Computed values

1. Hf0.48Si0.35Al0.17O1.92 glass: r2SCAN+rVV10 (remark: a learned potential made the glass; this method failed its lab check; its conductivities tend to be low) Allen–Feldman κ at 100 K 0.338 W/m·K, Allen–Feldman κ at 150 K 0.471 W/m·K, Allen–Feldman κ at 200 K 0.571 W/m·K, Allen–Feldman κ at 250 K 0.645 W/m·K, Allen–Feldman κ at 400 K 0.774 W/m·K, Allen–Feldman κ at 500 K 0.818 W/m·K
2. amorphous Zr93La7 oxide: r2SCAN+rVV10 (remark: a learned potential made the glass; this method failed its lab check; its conductivities tend to be low) Allen–Feldman κ at 100 K 0.486 W/m·K, Allen–Feldman κ at 150 K 0.697 W/m·K, Allen–Feldman κ at 200 K 0.846 W/m·K, Allen–Feldman κ at 250 K 0.949 W/m·K, Allen–Feldman κ at 400 K 1.11 W/m·K, Allen–Feldman κ at 500 K 1.15 W/m·K
3. silicon calcium oxynitride glass (Si0.94Ca0.06O0.739N0.801): r2SCAN+rVV10 (remark: a learned potential made the glass; this method failed its lab check; its conductivities tend to be low) Allen–Feldman κ at 100 K 0.456 W/m·K, Allen–Feldman κ at 150 K 0.710 W/m·K, Allen–Feldman κ at 200 K 0.901 W/m·K, Allen–Feldman κ at 250 K 1.05 W/m·K, Allen–Feldman κ at 400 K 1.30 W/m·K, Allen–Feldman κ at 500 K 1.40 W/m·K
4. S0.49Sb0.26Se0.13Ge0.12 glass: r2SCAN+rVV10 (remark: a learned potential made the glass; this method failed its lab check; its conductivities tend to be low) Allen–Feldman κ at 100 K 0.143 W/m·K, Allen–Feldman κ at 150 K 0.156 W/m·K, Allen–Feldman κ at 200 K 0.163 W/m·K, Allen–Feldman κ at 250 K 0.167 W/m·K, Allen–Feldman κ at 400 K 0.171 W/m·K, Allen–Feldman κ at 500 K 0.172 W/m·K
5. amorphous Hf77Al12Ti11 oxide: r2SCAN+rVV10 (remark: a learned potential made the glass; this method failed its lab check; its conductivities tend to be low) Allen–Feldman κ at 100 K 0.395 W/m·K, Allen–Feldman κ at 150 K 0.558 W/m·K, Allen–Feldman κ at 200 K 0.686 W/m·K, Allen–Feldman κ at 250 K 0.781 W/m·K, Allen–Feldman κ at 400 K 0.939 W/m·K, Allen–Feldman κ at 500 K 0.989 W/m·K
6. glassy AlZrOx (Al:Zr = 95:5): r2SCAN+rVV10 (remark: a learned potential made the glass; this method failed its lab check; its conductivities tend to be low) Allen–Feldman κ at 600 K 1.87 W/m·K
7. amorphous C47Si46H7 at 2.418 g/cm³: r2SCAN+rVV10 (remark: a learned potential made the glass; the glass is under strong stress; this method failed its lab check; its conductivities tend to be low) Allen–Feldman κ at 600 K 1.31 W/m·K
8. hafnium silicon zirconium oxynitride glass (Hf0.77Si0.15Zr0.08O1.405N0.396): r2SCAN+rVV10 (remark: a learned potential made the glass; this method failed its lab check; its conductivities tend to be low) Allen–Feldman κ at 600 K 0.853 W/m·K
9. Se0.44Ge0.25Sb0.17As0.14 glass: r2SCAN+rVV10 (remark: a learned potential made the glass; this method failed its lab check; its conductivities tend to be low) Allen–Feldman κ at 600 K 0.172 W/m·K
10. amorphous Si64Al25P11 oxide: r2SCAN+rVV10 (remark: a learned potential made the glass; this method failed its lab check; its conductivities tend to be low) Allen–Feldman κ at 100 K 0.454 W/m·K, Allen–Feldman κ at 150 K 0.630 W/m·K, Allen–Feldman κ at 200 K 0.752 W/m·K, Allen–Feldman κ at 250 K 0.841 W/m·K, Allen–Feldman κ at 400 K 1.00 W/m·K, Allen–Feldman κ at 500 K 1.06 W/m·K
11. amorphous B80N20 at 2.949 g/cm³: r2SCAN+rVV10 (remark: a learned potential made the glass; the glass is under strong stress; this method failed its lab check; its conductivities tend to be low) Allen–Feldman κ at 100 K 0.488 W/m·K, Allen–Feldman κ at 150 K 0.938 W/m·K, Allen–Feldman κ at 200 K 1.38 W/m·K, Allen–Feldman κ at 250 K 1.75 W/m·K, Allen–Feldman κ at 400 K 2.48 W/m·K, Allen–Feldman κ at 500 K 2.74 W/m·K
12. indium gallium oxide glass (Ga/(In+Ga) = 0.45): r2SCAN+rVV10 (remark: a learned potential made the glass; this method failed its lab check; its conductivities tend to be low) Allen–Feldman κ at 600 K 0.932 W/m·K
13. Hf0.71Ti0.14Al0.09Zr0.06O1.96 glass: r2SCAN+rVV10 (remark: a learned potential made the glass; this method failed its lab check; its conductivities tend to be low) Allen–Feldman κ at 600 K 1.03 W/m·K
14. Si0.65N0.3O0.05 glass (2.504 g/cc): r2SCAN+rVV10 (remark: a learned potential made the glass; this method failed its lab check; its conductivities tend to be low) Allen–Feldman κ at 100 K 0.418 W/m·K, Allen–Feldman κ at 150 K 0.601 W/m·K, Allen–Feldman κ at 200 K 0.718 W/m·K, Allen–Feldman κ at 250 K 0.794 W/m·K, Allen–Feldman κ at 400 K 0.906 W/m·K, Allen–Feldman κ at 500 K 0.939 W/m·K
15. Si0.27Al0.21Te0.52O1.89 glass: r2SCAN+rVV10 (remark: a learned potential made the glass; this method failed its lab check; its conductivities tend to be low) Allen–Feldman κ at 600 K 0.616 W/m·K
16. Te0.44Ge0.26Se0.25As0.05 glass: r2SCAN+rVV10 (remark: a learned potential made the glass; this method failed its lab check; its conductivities tend to be low) Allen–Feldman κ at 100 K 0.120 W/m·K, Allen–Feldman κ at 150 K 0.125 W/m·K, Allen–Feldman κ at 200 K 0.127 W/m·K, Allen–Feldman κ at 250 K 0.127 W/m·K, Allen–Feldman κ at 400 K 0.129 W/m·K, Allen–Feldman κ at 500 K 0.129 W/m·K
17. amorphous Ga30In10Te60: r2SCAN+rVV10 (remark: a learned potential made the glass; this method failed its lab check; its conductivities tend to be low) Allen–Feldman κ at 600 K 0.151 W/m·K
18. Te0.38Sb0.36Se0.26 glass: r2SCAN+rVV10 (remark: a learned potential made the glass; this method failed its lab check; its conductivities tend to be low) Allen–Feldman κ at 600 K 0.168 W/m·K
19. C0.58B0.42 glass (1.859 g/cc): r2SCAN+rVV10 (remark: a learned potential made the glass; this method failed its lab check; its conductivities tend to be low) Allen–Feldman κ at 600 K 2.22 W/m·K
20. amorphous Si91C9 at 2.411 g/cm³: r2SCAN+rVV10 (remark: a learned potential made the glass; this method failed its lab check; its conductivities tend to be low) Allen–Feldman κ at 100 K 0.430 W/m·K, Allen–Feldman κ at 150 K 0.575 W/m·K, Allen–Feldman κ at 200 K 0.659 W/m·K, Allen–Feldman κ at 250 K 0.709 W/m·K, Allen–Feldman κ at 400 K 0.774 W/m·K, Allen–Feldman κ at 500 K 0.792 W/m·K
21. amorphous Ge48Se27Te25: r2SCAN+rVV10 (remark: a learned potential made the glass; this method failed its lab check; its conductivities tend to be low) Allen–Feldman κ at 600 K 0.189 W/m·K
22. silicon-carbon-hydrogen glass (22 at.% Si, 67 at.% C and 11 at.% H, 2.117 g/cc): r2SCAN+rVV10 (remark: a learned potential made the glass; this method failed its lab check; its conductivities tend to be low) Allen–Feldman κ at 100 K 0.389 W/m·K, Allen–Feldman κ at 150 K 0.604 W/m·K, Allen–Feldman κ at 200 K 0.767 W/m·K, Allen–Feldman κ at 250 K 0.886 W/m·K, Allen–Feldman κ at 400 K 1.09 W/m·K, Allen–Feldman κ at 500 K 1.16 W/m·K
23. Se0.51Ge0.35Sb0.14 glass: r2SCAN+rVV10 (remark: a learned potential made the glass; this method failed its lab check; its conductivities tend to be low) Allen–Feldman κ at 100 K 0.157 W/m·K, Allen–Feldman κ at 150 K 0.167 W/m·K, Allen–Feldman κ at 200 K 0.172 W/m·K, Allen–Feldman κ at 250 K 0.174 W/m·K, Allen–Feldman κ at 400 K 0.176 W/m·K, Allen–Feldman κ at 500 K 0.177 W/m·K
24. amorphous Si63H19N18 at 2.310 g/cm³: r2SCAN+rVV10 (remark: a learned potential made the glass; this method failed its lab check; its conductivities tend to be low) Allen–Feldman κ at 100 K 0.379 W/m·K, Allen–Feldman κ at 150 K 0.515 W/m·K, Allen–Feldman κ at 200 K 0.599 W/m·K, Allen–Feldman κ at 250 K 0.652 W/m·K, Allen–Feldman κ at 400 K 0.730 W/m·K, Allen–Feldman κ at 500 K 0.753 W/m·K